Calculated properties

Calculations on Bi3Sb3SeS2Te6 (space group Cm) with LDA yield a formation energy referenced to the R3m phases of BiSbSeTe2 and BiSbSTe2 of 3.246 meV/atom.